Computed values

We ran HSE06 on r2SCAN geometries on a Zn atom (bonded to 4 O; 2.84 Å from the defect) at interstitial H (charge -1; as a hydroxyl; nearest metals In at 2.5 Å, In at 2.5 Å, In at 2.8 Å, Zn at 2.8 Å and In at 3.0 Å) in a-InGaZnO4 model prepared by cooling at 270 K/ps (remark: such values missed their lab check; a learned potential made the glass; metals trap two of the electrons, and in HSE06 such forms are almost never as stable as charge +1) and found that its ⁶⁷Zn quadrupolar coupling constant C_Q is 26.2 MHz.